Computed values

| Formula | System | Functional | Breaking niobium–bromine bond distance [Å] | Mayer bond order of the scissile niobium–bromine bond | Breaking silicon–hydrogen bond distance [Å] | Mayer bond order of the scissile silicon–hydrogen bond | Nb···H separation in the nascent bond [Å] | Mayer bond order (MBO) of the Nb–H bond being formed |
|---|---|---|---|---|---|---|---|---|
| transition state of the gas-phase ligand metathesis of NbBr₅ with Si₂H₆ yielding NbHBr₄ and SiH₃SiH₂Br | singlet path | ωB97X-D3(BJ) | 2.73 | 0.59 | 1.77 | 0.29 | 1.77 | 0.60 |